Simulation summary

crystal	space group	theory	result	observed
yttrium borate (YBO3)	R-3c	r2SCAN meta-GGA	mass density 4.13 g/cc; energy above the convex hull of competing phases 32 meV/atom; E_coh 7.11 eV atom⁻¹	-
NbO5V	C2	r²SCAN+U	mass density 4.74 g/cc; energy above the convex hull of competing phases 79 meV/atom	-
DyHg7	I4/mmm	r2SCAN meta-GGA	mass density 13.66 g/cc; energy above the convex hull of competing phases 24 meV/atom; D(EF) 0.44 per eV per atom	-
HgCdGa	I4mm	r²SCAN+rVV10	mass density 9.92 g/cc; energy above the convex hull of competing phases 114 meV/atom; E_coh 1.59 eV atom⁻¹; D(EF) 0.37 per eV per atom	-
antimony arsenide (SbAs)	Pnma	r²SCAN+rVV10	mass density 5.99 g/cc; energy above the convex hull of competing phases 15 meV/atom; E_coh 2.92 eV atom⁻¹	SbAs (allemontite, R-3m): density = 6 g/cm³
LuMoC2	P63/mmc	r2SCAN meta-GGA	mass density 10.30 g/cc; energy above the convex hull of competing phases 67 meV/atom; E_coh 6.64 eV atom⁻¹; D(EF) 0.48 per eV per atom	-
LiPtS3Sb	P2_12_12_1	r²SCAN+rVV10	mass density 5.69 g/cc; energy above the convex hull of competing phases 4 meV/atom; E_coh 3.99 eV atom⁻¹	-
tantalum monoxide (TaO)	Pm-3m	r2SCAN meta-GGA	mass density 13.17 g/cc; energy above the convex hull of competing phases 23 meV/atom; E_coh 7.56 eV atom⁻¹; D(EF) 0.27 per eV per atom	-